Computed values

In7P5As2 (R3m) by SevenNet-l3i5+D3(BJ) (machine-learned potential) => V/N 26 Å^3/atom
ZrAu2 (I4/mmm) by PET-OMAD-S (machine-learned potential) => V/N 18 Å^3/atom
BeCdHg2Te4 (I-4) by DFT-PBEsol => V/N 31 Å^3/atom
In4Sb2S3 (P-3m1) by HSE06+D3(BJ) => V/N 24 Å^3/atom
ZrRuAl (Cmcm) by DFT (r2SCAN) => V/N 17 Å^3/atom
PbSnSSe (R3m), at a pressure of 1 GPa by PET-OMAD-S (machine-learned potential) => V/N 26 Å^3/atom
NbIn2 (P4/mmm) by rVV10 => V/N 22 Å^3/atom
AgAuAl2O4 (P-6m2), at a pressure of 2.5 GPa by DFT-PBEsol => V/N 11 Å^3/atom
PbGe2Si7 (R3m) by DFT (r2SCAN) => V/N 22 Å^3/atom
ZrNb2AlC2 (P63/mmc) by BEEF-vdW => V/N 14 Å^3/atom
Al2CO (P-4m2), +1.5% biaxial strain in the (001) plane by DFT-PBEsol => V/N 11 Å^3/atom
Rb4Na2PAs (P-6m2) by PET-MAD-S 1.6 (machine-learned potential) => V/N 35 Å^3/atom
Hf2B3C (Imm2) by PET-OMAD-S (machine-learned potential) => V/N 9 Å^3/atom
SrPb2Bi (P4/mmm), under biaxial strain of +0.8% in the (110) plane by DFT (r2SCAN) => V/N 32 Å^3/atom
Pd2Te (P63/mmc) by DFT-PBEsol => V/N 19 Å^3/atom
Pb4CdSTe4 (R-3m) by DFT (r2SCAN) => V/N 32 Å^3/atom
CaMg2NAs (P4/mmm) by r2SCAN+D3(BJ) => V/N 17 Å^3/atom
SrMgSi (Pnma) by optPBE-vdW => V/N 25 Å^3/atom
ordered Si0.125Ge0.875 (I-42m) by DFT (r2SCAN) => V/N 22 Å^3/atom
Mo4Rh (R-3m) by DFT-PBEsol => V/N 15 Å^3/atom
Ga2Al2N3P (Cmm2) by Hartree-Fock => V/N 13 Å^3/atom
BiTeF (P3m1) by DFT (LDA) (remark: doubtful: it relaxed to a cell whose proportions differ from the given one's by over 8%) => V/N 23 Å^3/atom
Cs2SrSnCl6 (Fm-3m) by DFT (r2SCAN) => V/N 36 Å^3/atom
PdNiGe (P4/nmm) by PET-OMat-S (machine-learned potential) => V/N 14 Å^3/atom